DFT results

Task: estimate the r²SCAN-D4//ωB97X-D3(BJ) result for the gas-phase protolysis AlF3 + HCl → AlClF2 + HF.
Answer: reaction enthalpy ΔHr (298 K) 24.7 kJ/mol

Q: What does HSE06 on r²SCAN geometries give for an O atom (bonded to 3 In and 1 Ga; 2.83 Å from the defect) at an O vacancy holding one H (charge -1; as H on metal; the missing O was bonded to 4 In; nearest metals In at 1.9 Å, In at 2.4 Å, In at 2.7 Å, In at 2.9 Å and In at 3.5 Å) in a-InGaZnO (In:Ga:Zn = 2:1:1) (remark: such values missed their lab check; a learned potential made the glass; it may ionize in a larger cell; metals trap two of the electrons, and in HSE06 such forms are almost never as stable as charge +1)?
A: The ¹⁷O NMR quadrupolar coupling parameter C_Q is 2.58 MHz.

Task: estimate the DFT-r2SCAN result for H_i in a-In-Zn-O (In:Zn = 1:1) (remark: a learned potential made the glass; not checked against measurements; leaves out levels buried in the valence band; some of its traps are shallow in r2SCAN, and may ionise in a larger cell).
Answer: standard deviation over sites of the filled Kohn-Sham defect level (charge -1, as a hydroxyl beside two trapped electrons) 0.27 eV

Task: estimate the HSE06 ΔSCF on r²SCAN+rVV10 geometries result for a Cl atom (bonded to Ti of the surface) of the adsorbed product of the step MoO2Cl2 → MoO2Cl* + Cl* on bare r-TiO₂(110) (rutile phase) (adsorption density 0.87 nm⁻²) (remark: not checked against measurements; the product may have lower forms).
Answer: Cl 2p3/2 binding energy minus that of Cl bonded to Mo in gaseous MoO₂Cl₂ -2.56 eV

Q: What does transition-state theory on HSE06-D3(BJ)//r²SCAN+rVV10 give for the reaction O-H* + RuCpEt(CO)2 → O-RuEt(CO)2* + CpH (RuCpEt(CO)2 = dicarbonyl(cyclopentadienyl)(ethyl)ruthenium) on amorphous Al2O3 with 7.2 OH per nm² (1.11 nm² cell, gas at 10 Pa) (remark: r2SCAN+rVV10 missed its lab check on sticking probabilities; a higher saddle may lie on the way; one patch of a glass that a learned potential made; the slab has a lower form)?
A: The log10 kr (reverse reaction, kr in s⁻¹) at 250 °C is 9.5 and the base-10 logarithm of the reactive sticking coefficient, 250 °C is -9.3.

Q: What does PBEsol on HSE06 geometries give for a nearest-neighbor Hᵢ–Ti_Si pair in β-Si₃N₄ (charge -2, spin 1/2, about Cs symmetry, nucleus: Ti with 1 H at 1.78 Å and 4 N at 1.93 to 2.07 Å, part of the defect and with the most spin) (remark: not checked against measurements)?
A: The ⁴⁷Ti QCC is -46.7 MHz.

Q: What does r²SCAN molecular dynamics give for one impact of a neutral 50 eV Ar atom on bare Si(100) p(2x2) slab with tilted dimers (target at 0 K, bombarded at normal incidence, line of incidence 1.79 Å from Si in the surface plane and 0.84 Å from Si 1.4 Å beneath it, depth zero at the highest host atom, negative on the vacuum side) (remark: one trajectory, not a mean)?
A: The E_kin,slab(t = 0.8 fs) is 0.00 eV, the E_kin,slab(t = 5 fs) is 0.00 eV, the E_kin,slab(t = 9.2 fs) is 0.00 eV, the E_kin,slab(t = 13.4 fs) is 0.04 eV, the E_kin,slab(t = 17.8 fs) is 0.27 eV and the E_kin,slab(t = 22.3 fs) is 1.16 eV.

Task: estimate the RPBE//rev-vdW-DF2 result for adsorbed CO on Co/Si-terminated CoSi₂(110) (remark: the same calculation in rev-vdW-DF2 missed its lab check on binding energies).
Answer: harmonic ΔG_ads at 200 °C, 10 Pa -0.23 eV, harmonic ΔG_ads at 300 °C, 10 Pa 0.00 eV and harmonic ΔG_ads at 400 °C, 10 Pa 0.22 eV